First-principles data

We ran PBEsol on randomly placed Si atoms on Pd sites in PdSi in Pnma (6.2 per 100 lattice sites, or 12% of the Pd sites) (remark: a cell changed shape, which a film might not allow) and found that its smallest nearest-neighbour separation between palladium atoms is 2.75 Å, its minimum Pd–Si nearest-neighbor distance is 2.37 Å and its smallest nearest-neighbour separation between silicon atoms is 2.37 Å.
When cyclo[C(CH(CH3)2)CHCH2C(CH3)CHCH](ads) on Ru(0001) is calculated with rev-vdW-DF2, the q_ads (Bader) is -0.33 e, the work function shift on adsorption at 1 adsorbate per 1.59 nm² is -0.97 eV and the highest harmonic vibrational frequency of the adsorbate is 3086 cm^-1.
We ran r2SCAN with HSE06 band edges on Ga at the Pb position in macedonite (lead(II) titanate) (under the most favourable growth conditions for the dopant, Δμ_Ga = -1.18 eV and Δμ_Pb = 0 eV relative to the elemental phases) (remark: not checked against measurements) and found that its formation energy at the VBM for charge state +1 is -0.06 eV, its formation energy at the VBM for charge state 0 is 2.01 eV, its formation energy at the VBM for charge state -1 is 4.04 eV and its E_form (E_F at midgap) is 1.47 eV.
When gaseous RuO3F2⁻ (doublet, anion of: difluorotrioxoruthenium) is calculated with ωB97X-D3(BJ), the O-Ru-O bond angle (min.) is 113 deg and the largest O–Ru–O bond angle is 124 deg.
We ran dielectric-dependent range-separated hybrid r2SCAN on a vacancy of B beside an adatom of H in free-standing monolayer h-BN and found that its highest thermodynamically stable charge state is 0.00 e and its most negative stable charge state is -2 e.
When lithium germanide (Li7Ge2) in No. 65 (crystal structure from r2SCAN, cell edges c, a, b in order of increasing length) is calculated with LAK, the (ρ₀λ)_a, constant mean free path is 62.8 ×10⁻¹⁶ Ω m², the (ρ₀λ)_b, constant mean free path is 150 ×10⁻¹⁶ Ω m², the ρ₀λ product along c (constant mean free path approximation) is 26.2 ×10⁻¹⁶ Ω m² and the resistivity-mean free path product ρλ in the constant-λ approximation (from the orientationally averaged conductivity) is 49.4 ×10⁻¹⁶ Ω m².
When SiCl4 on clean α-Al2O3(0001) (coverage 0.73 per nm², reacted: split into SiCl3 (on Al and O) and Cl (on Al), 1 Si-Cl bond opened) is calculated with r2SCAN+rVV10 (remark: not checked against measurements; other products may be lower), the adsorption energy with surface reaction, referenced to the gas-phase molecule (exothermic negative) is -2.23 eV.
When the reaction O-[C3H9Si]* + Ru(dmpd)2 → O-Ru(dmpd)* + [C3H9Si]dmpd (Ru(dmpd)2 = bis(2,4-dimethylpentadienyl)ruthenium) at a full inhibitor layer of (dimethylamino)trimethylsilane (bound by SiMe3(NMe2) + H* → SiC3H9* + C2H7N; 0.7 per nm²) on SiOCH, modeled as methylated amorphous SiO2 with 2.8 Si-CH3 and 1.4 OH per nm² (1.45 nm² slab cell, gas phase at 10 Pa) is calculated with transition-state theory on r2SCAN+rVV10 (remark: not checked against measurements; from a constrained structure, not a true saddle; one patch of a glass that a learned potential made; the slab may have a lower form; with estimated vibrations), the log₁₀ of the Arrhenius prefactor for the surface reaction starting from the adsorbed state, in s⁻¹, at 250 °C is 13.9 and the log10 of the forward rate constant from the adsorbed state (s⁻¹) at 250 °C is -13.7.
We ran optB88-vdW//rev-vdW-DF2 on iodine transfer from adsorbed SiHI to the Si-terminated (10-11) surface of hexagonal MoSi2 to form adsorbed SiH (remark: the same calculation in rev-vdW-DF2 missed its lab check; the surface itself rearranges) and found that its forward activation barrier from the adsorbed reactant is 0.38 eV.
When hexagonal niobium diboride is calculated with RPBE + Boltzmann transport (remark: the same calculation in r2SCAN missed its lab check), the ρ_ph along the a axis at 295 K is 9.89 micro-ohm cm, the phonon-limited electrical resistivity along c at 295 K is 9.84 micro-ohm cm and the directionally averaged electron-phonon resistivity at 295 K is 9.87 micro-ohm cm.
When the reaction Rh(acac)(CO)2(g) + 27/2 H2O2(g) → Rh(s) + 7 CO2(g) + 17 H2O(g) (acac: acetylacetonate) is calculated with rev-vdW-DF2 (remark: this method missed its lab check, putting depositions too far uphill), the ΔE_el for the reaction is -42.29 eV, the reaction free energy ΔG(T = 200 °C, p_i = 1 bar for each gas) is -48.54 eV, the reaction free energy ΔG(T = 300 °C, p_i = 1 bar for each gas) is -49.77 eV and the reaction free energy ΔG(T = 400 °C, p_i = 1 bar for each gas) is -50.97 eV.
When F on C's site in a stack of monoclinic HfO2(001) between Ti3AlC(001) electrodes (2.1 Å inside the electrode from interface 1, at a site bonded to 6 Ti, 7.5×10¹³ per cm²) is calculated with HSE06 (remark: one site in one model; run without spin), the Bader partial charge of F is -0.94 e.
When YSi (yttrium monosilicide) in No. 63 (off-stoichiometric, +0.2 at.% Y) is calculated with r2SCAN + dilute-defect thermodynamics (remark: this method missed its lab check on diffusion in compounds), the E_a^eff (V_Y, a axis, 300 °C), formation + migration is 5.99 eV, the total effective activation energy Q_a for diffusion parallel to the a axis by the Y antisite/vacancy defect pair at 300 °C, sum of formation and migration terms is 3.47 eV and the effective diffusion activation energy E_a at 300 °C, Y self-interstitial mechanism, a direction, sum of formation and migration energies is 5.62 eV.
We ran PBE0-D3(BJ)//ωB97X-D3(BJ) on the gas-phase dissociative electron attachment e⁻ + AlH3(NHMe2) → AlH3⁻ + HNMe2 (remark: not checked against measurements) and found that its thermodynamic threshold energy at 0 K is 0.88 eV.
We ran scalar-relativistic MP2 on an isolated neutral Na–La atom pair (most stable electronic state found, E = 0 for the dissociated atoms) (remark: not checked against measurements) and found that its potential energy of interaction with the atoms 0.5 Å apart is 1149.2 eV, its potential energy of interaction with the atoms 0.6 Å apart is 677.6 eV, its potential energy of interaction with the atoms 0.7 Å apart is 411.8 eV, its potential energy of interaction with the atoms 0.8 Å apart is 252.0 eV, its potential energy of interaction with the atoms 0.9 Å apart is 159.6 eV and its potential energy of interaction with the atoms 1 Å apart is 106.1 eV.
We ran scalar-relativistic LDA on an isolated neutral Si–Se atom pair (most stable electronic state found, E = 0 for the dissociated atoms) (remark: not checked against measurements) and found that its potential energy of interaction with the atoms 1.8 Å apart is -5.432 eV and its potential energy of interaction with the atoms 2 Å apart is -6.631 eV.
When the gas-phase reaction [MnCl2]2 → 2 MnCl2 is calculated with r2SCAN-D4//PBE0-D3(BJ) (remark: not checked against measurements; a ground state's spin is unsure), the dissociation enthalpy at 298 K is 140.6 kJ/mol.
We ran rev-vdW-DF2 on the reaction Ir(MeCp)(chd)* → Ir(cyclo[C(CH2)CHCHCHCH])(chd)* + H* on Ir(111) (chd: 1,3-cyclohexadiene) (remark: this method missed its lab check) and found that its forward activation barrier from the adsorbed reactant is 0.60 eV and its E_TS − E(gas-phase reactant) is -0.58 eV.
When an O atom (bonded to 2 In and 1 Ga; 3.41 Å from the defect) at interstitial H (charge -1; as a hydroxyl; nearest metals In at 2.6 Å, In at 2.8 Å, In at 2.9 Å, Ga at 3.0 Å and In at 3.1 Å) in amorphous mixed oxide of indium, gallium and zinc in the atomic proportions 2:2:1 is calculated with r2SCAN (remark: such values missed their lab check; a learned potential made the glass; the structure isn't a minimum in HSE06; metals trap two of the electrons, and in HSE06 such forms are almost never as stable as charge +1; includes a lasting rearrangement of the glass), the ¹⁷O C_Q is 5.37 MHz and the quadrupolar asymmetry parameter η_Q is 0.52.
When aqueous-phase Si-N cleavage by HF + AcOH in Si(NH2)2(OH)-NHSiH3 (SiN cluster model) (associative reaction path, 1 M etchant as a preformed complex, 3 added explicit waters) is calculated with PBE0-D3(BJ)/SMD//B3LYP-D4 (remark: this method missed its lab check; probably overstates the barrier, as another protonated group would leave first; a lower path may exist; ωB97M-V's Si-N barriers are far below those from measured etch rates), the effective activation Gibbs energy at 25 °C (maximum rise above the lowest preceding minimum, reactants and off-path minima included) is 60.1 kJ/mol and the common logarithm of the transition-state theory (TST) rate per bond per second with 1 molar pre-associated etchant at 25 °C is 2.3.
When the gas-phase reaction Al(CH2CHCH2)(CH3)2 → Al(CH2CHCH2)(CH3) + CH3 is calculated with r2SCAN+rVV10//PBE0-D3(BJ) (remark: not checked against measurements), the enthalpy of reaction at 298 K is 299.1 kJ/mol.
When Ni_Pt at the (111) CTB in Pt (platinum) in No. 225 is calculated with PBEsol on r2SCAN geometries (remark: not checked against measurements), the E_seg at the site nearest the fault plane, negative for binding is 0.037 eV and the E_seg at the most stable site near the fault, negative for binding is -0.015 eV.
When P42/nmc ZrO2 containing 12.5 cation% Ta and compensating cation vacancies on 3.12% of the cation sites (zero external stress, random alloy modelled by one Zr27Ta4O64 SQS) is calculated with r2SCAN (remark: not checked against measurements; the tetragonal cell is distorted, and is tetragonal only on average), the minimum pseudocubic lattice parameter is 5.083 Å, the intermediate-length cell edge in the pseudocubic setting is 5.091 Å and the length of the longest pseudocubic cell edge is 5.230 Å.
When the B interstitial in the (131) twin boundary of TiSi2 with the C54 structure (areal solute density 1/0.73 nm⁻², indices referred to a cell with a < b < c) is calculated with r2SCAN (remark: not checked against measurements), the free-surface minus interface segregation energy per solute atom (Rice-Wang, negative = embrittling), with the solute at its as-cleaved surface site is 0.60 eV, the ΔW_sep per unit area, no solute redistribution after cleavage is 0.13 J/m^2 and the free surface segregation energy of an interstitial solute relative to bulk TiSi2, solute left in place on cleaving (< 0 when bound) is 0.29 eV.
When interstitial K in amorphous ZrSiO4 (q = +1 e, averaged over the simulation cells) is calculated with DD-PBE0 on r2SCAN geometries (remark: not checked against measurements; a learned potential made the glass), the migration energy barrier to a distance of 10 Å, referenced to the lowest site is 2.97 eV.
When gaseous LaCl2(OiPr) (name: dichloro(isopropoxo)lanthanum) is calculated with ωB97X-D3(BJ), the distance from the lanthanum centre to a ligand chlorine atom is 2.627 Å, the interatomic distance d(La-O) is 2.130 Å, the θ(Cl–La–Cl) is 121 deg, the smallest Cl–La–O bond angle is 114 deg and the largest Cl–La–O bond angle is 116 deg.
When polar orthorhombic (Pca21) HfO2 with 50% Zr on the cation sites, the dopants filling adjacent cation planes in turn, normal to the b axis (unclamped Hf16Zr16O64 supercell, homogeneous polarization inversion that interconverts the polar and nonpolar layers) is calculated with r2SCAN (remark: not checked against measurements), the energy of the switched state referenced to the as-built state, dopants staying on the same sites is 0.9 meV per formula unit and the ½ΔP on switching, c-axis component is 52.0 μC/cm².
When a single Ti atom adsorbed on the distorted bare (100) surface of cubic TaN (not reacted with the substrate) is calculated with RPBE (remark: the same calculation in r2SCAN+rVV10 missed its lab check; a soft, vacancy-free slab, unlike the real crystal), the binding energy relative to the free atom (positive = bound) is 3.19 eV.
We ran DD-r2SCAN on Al at the Hf position neighboring an interstitial H atom in m-hafnium(IV) oxide (overall spin moment 1 μB when the defect charge is -1, 0 μB when it is -2, metastable arrangement when it is -1) (remark: one charge is never the lowest (negative U); it has rearranged away from the named sites; one vibration describes it poorly; the host also self-traps holes; such values missed their lab check) and found that its spectral width of the emission at T = 0 K (h⁺ capture, initial q = -2) is 0.56 eV.
When the reaction O-H* + MoO2Cl2 → O-MoOCl2(OH)* at a full inhibitor layer of butylphosphonic acid (bound by BuPO3H2 + OH* → PC4H10O3* + H2O; 4.7 per nm²), less one molecule per cell, on amorphous Ta2O5 with 4.7 OH/nm² (1.27 nm² slab cell, gas phase at 10 Pa) is calculated with transition-state theory on HSE06-D3(BJ)//r2SCAN+rVV10 (remark: not checked against measurements; a surface atom is drawn up, over an unknown barrier; an unconfirmed saddle; one patch of a glass that a learned potential made; the reference layer relaxed to a lower form; the slab has a lower form; with estimated vibrations), the log10 of the forward rate constant from the adsorbed state (s⁻¹) at 400 °C is -4.3.
When the gas-phase dissociative electron attachment e⁻ + TaCl2Br2 → TaCl2Br + Br⁻ is calculated with B2GP-PLYP-D3(BJ)//ωB97X-D3(BJ) (remark: not checked against measurements; a ground state's spin is unsure), the thermodynamic threshold energy at 0 K is 0.69 eV.
We ran HSE06 + transition-state theory with a kT/h prefactor on a Si dangling bond (backed by three Si, a model of the Pb1 centre) near the interface of Si4O5N2 on Si(001) (1.0 Å into the Si from interface 2, total charge 0, reaction: Si• + H2 → Si-H + H) (remark: one path at one site in one model; the released atom ends up bonded, not free; this method missed its lab check) and found that its log₁₀ of the forward reaction rate (s⁻¹) including zero-point energy at 125 °C is 2.5, its log₁₀ of the forward reaction rate (s⁻¹) including zero-point energy at 400 °C is 7.0, its log10 of the backward rate constant in s⁻¹, including ZPE correction, at 125 °C is 7.8 and its log10 of the backward rate constant in s⁻¹, including ZPE correction, at 400 °C is 10.1.